HSE06 (relaxed in HSE06) run on N on O's site in amorphous Ga-Zn oxide (Ga:Zn = 1:1), at an O site originally bonded to Ga at 1.89 Å, Zn at 1.94 Å, Zn at 1.97 Å, Zn at 2.05 Å (remark: a learned potential made the glass; not checked against measurements, and a related check on crystals missed; one site in one model) finished: reaction energy ΔE for V_O (charge 0) + ½N2 → filled site (charge -1) with E_F at the conduction band minimum (negative if favourable) = -0.60 eV, reaction energy ΔE for V_O (charge +2) + ½N2 → filled site (charge -1) with E_F at the conduction band minimum (negative if favourable) = -2.51 eV
HSE06 at r2SCAN's lattice run on monoclinic zirconium dioxide (P21/c), V_{Zr}–H_{i} center, charge -3, C1 symmetry, local vibrational mode: the highest of 2, mainly a stretch of O-H (remark: the structure may be metastable in r2SCAN; rough, as the stretch pulls hard on its neighbours) finished: mode frequency (harmonic) = 3486 1/cm
scalar-relativistic MP2 run on free pair of neutral sodium and iron atoms, energy: CM frame, scattering: classical, potential: repulsive part, state: lowest found (remark: not checked against measurements) finished: momentum-transfer cross section at 100 eV = 2.74 Å², momentum-transfer cross section at 300 eV = 1.52 Å², momentum-transfer cross section at 1000 eV = 0.704 Å², momentum-transfer cross section at 3000 eV = 0.325 Å²
TASK on r2SCAN+rVV10 geometries run on wurtzite Al0.67Sc0.33N(0001) capacitor with short-circuited Al(111) electrodes, thickness 16 cation planes, cation-ordered alloy (zigzag chains of the less abundant cation), fcc-Al strained in plane to the ferroelectric, atomically sharp interfaces, monodomain (remark: the same calculation in HSE06 missed its lab check; an electrode reconstructed) finished: electron Schottky barrier height with polarization pointing away from the interface = 1.22 eV, n-type Schottky barrier with polarisation pointing towards the interface = 1.47 eV, hole SBH at the interface on the tail side of the polarization vector = 2.74 eV, p-type Schottky barrier with polarisation pointing towards the interface = 2.49 eV
DFT (r2SCAN) run on B-Y co-doped wurtzite AlN with 8.33% B and 8.33% Y on the cation sites, no applied stress, one SQS realization with cell contents Al40B4Y4N48, uniformly poled (one domain) (remark: not checked against measurements) finished: stiffness coefficient C11 = 334 GPa, stiffness coefficient C12 = 128 GPa, stiffness coefficient C13 = 118 GPa, stiffness coefficient C33 = 326 GPa, stiffness coefficient C44 = 103 GPa
DFT (r2SCAN) run on amorphous In-Ga-Zn-O (In:Ga:Zn = 3:2:1), O atom (bonded to 2 In, 1 Ga and 1 Zn; 3.74 Å from the defect) at interstitial H (charge -1; as a hydroxyl; nearest metals Zn at 2.3 Å, In at 2.5 Å, Ga at 2.6 Å, In at 2.8 Å and In at 3.4 Å) (remark: such values missed their lab check; a learned potential made the glass; it may ionize in a larger cell; metals trap two of the electrons, and in HSE06 such forms are almost never as stable as charge +1) finished: ¹⁷O quadrupole coupling constant (C_Q) = -3.56 MHz, electric field gradient asymmetry parameter = 0.83
r2SCAN+rVV10//rev-vdW-DF2 run on IrSi(011) (Si termination, axes b < a < c) with a NO adlayer, cell cross-section 1.57 nm^2 (remark: not checked against measurements; may be too high, as it was run without spin) finished: average binding energy per adsorbate at 0.6 per nm², with negative meaning bound = -1.68 eV, average binding energy per adsorbate at 2.5 per nm², with negative meaning bound = -1.70 eV, average binding energy per adsorbate at 3.8 per nm², with negative meaning bound = -1.71 eV
a collision-limit estimate on PBE0-D3(BJ) run on gas-phase reaction Ir(MeCp)(CO)2 → Ir(CO)2 + MeCp (remark: not checked against measurements; spin-orbit coupling is treated only roughly) finished: log10 k_∞ (s⁻¹), upper bound, 200 °C = -23.3, log10 k_∞ (s⁻¹), upper bound, 300 °C = -15.8, log10 k_∞ (s⁻¹), upper bound, 400 °C = -10.6
r2SCAN+rVV10 on rescaled rev-vdW-DF2 geometries run on single Ta impurity on a lattice site in the uppermost plane of the stepped (211) surface of Ir (remark: the same calculation in rev-vdW-DF2 missed its lab check on pure metals) finished: substitution energy of Ta for Ir relative to bulk Ta and bulk Ir = -1.85 eV, segregation energy ΔE_seg referenced to a like site 4.6 Å beneath the surface (negative values favour this site) = 0.28 eV
detailed balance with unit sticking on optB88-vdW//rev-vdW-DF2 run on surface-bound SiF2 on silicon-terminated CoSi2(111) (remark: the same calculation in rev-vdW-DF2 missed its lab check on binding energies) finished: desorption rate constant at 200 °C, log10(k/s⁻¹) = -2.8, desorption rate constant at 300 °C, log10(k/s⁻¹) = 0.5, desorption rate constant at 400 °C, log10(k/s⁻¹) = 2.9
transition-state theory on CCSD(T)//PBE0-D3(BJ) run on gas-phase reaction TeH(NiPr2) → TeH(NHiPr) + propene (remark: not checked against measurements) finished: base-10 logarithm of the high-pressure limiting rate constant (in s⁻¹) at 200 °C = -15.5, base-10 logarithm of the high-pressure limiting rate constant (in s⁻¹) at 300 °C = -10.4, base-10 logarithm of the high-pressure limiting rate constant (in s⁻¹) at 400 °C = -6.8
LAK on r2SCAN geometries run on non-crystalline InGaZnO4, Ga atom (bonded to 4 O; 3.55 Å from the defect) at an O vacancy (charge +2; the missing O was bonded to 2 In and 1 Zn; nearest metals Zn at 2.0 Å, In at 2.1 Å, In at 2.3 Å, Zn at 2.7 Å and Zn at 3.1 Å) (remark: such values missed their lab check; a learned potential made the glass) finished: C_Q(⁷¹Ga) = 10.1 MHz
DFT (r2SCAN) run on amorphous In-Ga-Zn-O (In:Ga:Zn = 3:1:1), In atom (bonded to 7 O; 2.77 Å from the defect) at interstitial H (charge +1; as a hydroxyl; nearest metals In at 2.4 Å, In at 2.8 Å, Zn at 2.8 Å, In at 2.8 Å and In at 2.9 Å) (remark: not checked against measurements; a learned potential made the glass; without the cell's charged background, about 0.2 eV higher per unit of positive charge; with the core hole its sign may differ) finished: In 1s XPS binding energy shift (initial-state approximation) referenced to the mean of all In sites in the defect-free film = 0.49 eV, initial-state In 1s core-level shift (CLS) from the same atom's binding energy in the pristine structure = 0.14 eV
optB88-vdW//rev-vdW-DF2 run on CH3C(CH2)CH3 adsorbed on Al/Sc-terminated Al3Sc(111) (remark: the same calculation in rev-vdW-DF2 missed its lab check) finished: ΔE_ads (negative for stable adsorption) = -0.69 eV, E_f (vs. CH4(g), H2(g)) = 2.58 eV
TASK run on interstitial H near the a-Al2O3/a-InGaZnO4 interface, 4.5 Å deep in the amorphous InGaZnO4 measured from interface #1, number of bonds: 1 to O for charge +1 e, 1 to Ga for charge -1 e (remark: one site in one model; the H stays a proton, with its electrons on the stack's own atoms; its depth differs with its charge; the same calculation in HSE06 missed its lab check) finished: U_eff (q = 0) = -2.13 eV
ωB97M-V without VV10//ωB97X-D3(BJ) run on gaseous GeBr3, name: tribromogermyl radical finished: μ_tot = 0.96 D
r2SCAN+rVV10 with HSE06 band edges run on 2H-molybdenum disulphide, Si_{S} center, best-case growth conditions for incorporation, μ_Si = -0.59 eV and μ_S = -1.33 eV with the elemental standard states as zero (remark: the defect may not keep this charge in a larger cell; not checked against measurements) finished: E_form at the VBM (q = +1) = 3.33 eV
scalar-relativistic r2SCAN run on free pair of neutral rubidium and hafnium atoms, most stable electronic state found finished: ε_HOMO(R = 0.35 Å) = -2.68 eV, ε_HOMO(R = 0.4 Å) = -3.28 eV, ε_HOMO(R = 0.45 Å) = -4.05 eV, ε_HOMO(R = 0.5 Å) = -3.97 eV, ε_HOMO(R = 0.6 Å) = -3.70 eV, ε_HOMO(R = 0.7 Å) = -3.68 eV
RPBE ΔSCF on r2SCAN+rVV10 geometries run on clean NiSi(010) slab (Miller indices referred to the Pnma cell with b shortest), O atom (bonded to 2 Si of the surface; one of 2 alike) of reacted O2 (split into 2 × O (on Si)), adsorption density 0.89 nm⁻² (remark: its lab check passed, but had no case like this; the thin slab distorts; the surface is metastable, as it has a lower form; other products may be lower) finished: O 1s core-level binding energy relative to E_F (calibrated against one experimental peak) = 530.39 eV
DFT (r2SCAN) run on non-crystalline In-Ga oxide of metal composition In:Ga = 3:1, In atom (bonded to 5 O; to 6 O without the defect; 2.32 Å from the defect) at an O vacancy (charge +2; the missing O was bonded to 3 In and 1 Ga; nearest metals In at 2.2 Å, Ga at 2.3 Å, In at 2.3 Å, In at 2.8 Å and Ga at 3.1 Å) (remark: not checked against measurements; a learned potential made the glass; without the cell's charged background, about 0.2 eV higher per unit of positive charge; with the core hole its sign may differ) finished: In 1s XPS binding energy shift (initial-state approximation) referenced to the mean of all In sites in the defect-free film = 0.72 eV, initial-state In 1s core-level shift (CLS) from the same atom's binding energy in the pristine structure = 0.55 eV
optB88-vdW//ωB97M-V run on gas-phase reaction Co(tmeda)Cl2 → Co(CH3N(CH2)CH2CH2N(CH3)CH3)Cl + HCl, tmeda: tetramethylethylenediamine (remark: the same calculation in ωB97M-V missed its lab check on main-group barriers; the saddle lies below the separated products; a bond opens before this saddle, over an unknown barrier) finished: one-step enthalpy of activation, 298 K = 198.7 kJ mol⁻¹
r2SCAN-D4/SMD//B3LYP-D4 run on the aqueous cleavage of the Ge-O bond of Ge(OH)3-OSiH3 (a cluster model of SiGe's oxide) by H3PO4, 3 further explicit waters, etchant at 1 mol/L, associative path (remark: this method missed its lab check; in ωB97M-V/SMD it lies below a neighboring minimum, so is no barrier from that side) finished: Gibbs energy ΔG of the Ge–O bond-breaking transition state TS3 at 25 °C referenced to infinitely separated reactants = 29.5 kJ mol⁻¹
CCSD(T)//ωB97X-D3(BJ) run on gas-phase dissociative ionization e⁻ + GaMe2Et → GaMeEt⁺ + CH3 + 2 e⁻ (remark: not checked against measurements) finished: thermochemical reaction threshold ΔE(0 K) = 9.14 eV
r2SCAN+rVV10 run on Hf0.5Zr0.5O2, tetragonal, S.G. P42/nmc, in-plane cell vectors of the polar phase's (101) plane scaled by -1% biaxial strain, own orientation of lowest energy, one special quasi-random Hf16Zr16O64 cell finished: density (ρ) = 8.411 g/cm³, ω_eff of the polar phonons = 199 1/cm
r2SCAN-D4/SMD//B3LYP-D4 run on aqueous cleavage of the Si-Si bond of Si(SiH3)(NH2)(OH)-SiH3 (a cluster model of silicon with nitrogen) by water, neat H₂O, associative path, 3 added explicit H₂O (remark: this method missed its lab check) finished: Gibbs free energy barrier at 25 °C (largest rise from the reactants or any preceding minimum) = 56.8 kJ mol⁻¹, log10 of the Eyring rate constant per bond (s⁻¹) in pure water at 25 °C = 2.8
DFT (r2SCAN) run on PtAl (P213), freestanding (100) thin film (t = 1.46 nm), 12 atomic planes, Al/Pt-terminated top and bottom, each cut 0.92 Å above the next Al/Pt plane, 300 K, J ∥ higher-σ in-plane <100> axis, site-projected within atomic spheres finished: ballistic conductance projected onto layer 1 from the top (Al + Pt), normalized to the total = 11.0 %, ballistic conductance projected onto layer 2 from the top (Al + Pt), normalized to the total = 10.6 %, ballistic conductance projected onto layer 3 from the top (Al + Pt), normalized to the total = 5.8 %, ballistic conductance projected onto layer 4 from the top (Al + Pt), normalized to the total = 7.2 %, ballistic conductance projected onto layer 5 from the top (Al + Pt), normalized to the total = 5.5 %, ballistic conductance projected onto layer 6 from the top (Al + Pt), normalized to the total = 6.3 %
DFT (r2SCAN) run on HfZrO4 (HZO) (P-1), Na_{i} center, ordered alloy finished: Na–O nearest-neighbour bond length for charge 0 = 2.06 angstrom
rev-vdW-DF2 run on Ir(acac)3 adsorbed on Al/Ir-terminated IrAl(110), acac: acetylacetonate (remark: this method missed its lab check) finished: ΔE_ads (negative for stable adsorption) = -1.27 eV, energy of formation from Ir(s), CH4(g), H2O(g) and H2(g) = 16.01 eV
PBE0-D3(BJ)//ωB97X-D3(BJ) run on ligand-exchange reaction Ir(acac)(CO)2 + BCl3 → IrCl(CO)2 + BCl2OC(CH3)(CHC(CH3)(O)) in the gas phase, acac: acetylacetonate (remark: not checked against measurements) finished: 298 K reaction enthalpy = -13.0 kJ mol⁻¹
scalar-relativistic r2SCAN run on free pair of neutral beryllium and lutetium atoms, most stable electronic state found finished: energy gap between the two lowest electronic configurations found at 2.2 Å = 0.27 eV, energy gap between the two lowest electronic configurations found at 2.4 Å = 0.09 eV
HSE06-D3(BJ)//r2SCAN+rVV10 run on bare anatase TiO2(101), etch step NF3(g) → F (on 1 Ti) + F (on 2 Ti) + NF (on 1 O), which frees NOF (NF3 breaking its N-F bond), 1.16 nm² cell (remark: not checked against measurements) finished: activation energy E_a, referenced to the adsorbed state = 1.08 eV, E_TS relative to the separated reactants = 0.73 eV, reverse activation barrier, E_a,rev = 4.37 eV, overall barrier (largest rise from any state to a later one) = 1.08 eV
B2GP-PLYP-D3(BJ)//ωB97X-D3(BJ) run on gaseous Zr(OMe)4, name: tetramethoxozirconium (remark: not checked against measurements; the ion is at best metastable) finished: EA (adiabatic) = -0.62 eV, VDE of the anion = 0.94 eV